Simulation summary

When LaMg2Pd in Cmcm is calculated with r2SCAN meta-GGA, the bulk modulus is 56 GPa.
We ran r2SCAN meta-GGA on Ta7W in Pm-3 and found that its bulk modulus is 216 GPa.
When Ag2Hg in Immm is calculated with r2SCAN meta-GGA, the bulk modulus is 87 GPa.
We ran DFT (PBEsol) on Yb4Bi3 in I-43d and found that its bulk modulus is 45 GPa. In the lab, it shows a bulk modulus of 32 GPa (anti-Th3P4, polycrystal, 298 K, high-pressure X-ray diffraction).
When sodium hydride in P63/mmc is calculated with r2SCAN meta-GGA, the bulk modulus is 24 GPa. When NaH (NaCl, Fm-3m) is measured, the bulk modulus is 19 GPa.
When Nb3BN in R-3 is calculated with r2SCAN meta-GGA, the bulk modulus is 247 GPa.
We ran r2SCAN+U on LiFeTi2O6 in R3 and found that its bulk modulus is 164 GPa.
When CsK2Na3Mo6O12 in P-3m1 is calculated with r2SCAN+U, the bulk modulus is 109 GPa.
When LiCaBiN2 in Pmmm is calculated with r2SCAN meta-GGA, the bulk modulus is 33 GPa.
When ordered Mg0.5Zn0.5O in Pna21 is calculated with r2SCAN meta-GGA, the bulk modulus is 137 GPa.
When Ba3CrO5 in P4/ncc is calculated with r2SCAN+U, the bulk modulus is 65 GPa.
We ran r2SCAN meta-GGA on SrCaTa4Si8O28 in P1 and found that its bulk modulus is 87 GPa.
When NaLiTlBi in P4/nmm is calculated with r2SCAN meta-GGA, the bulk modulus is 27 GPa.
When Rh3VO6 in R3 is calculated with r2SCAN+U, the bulk modulus is 244 GPa.
We ran r2SCAN meta-GGA on Gd9Ti6TaO28 in P1 and found that its bulk modulus is 147 GPa.
When Cs4ZnGa2SnTe8 in P2 is calculated with r2SCAN meta-GGA, the bulk modulus is 11 GPa.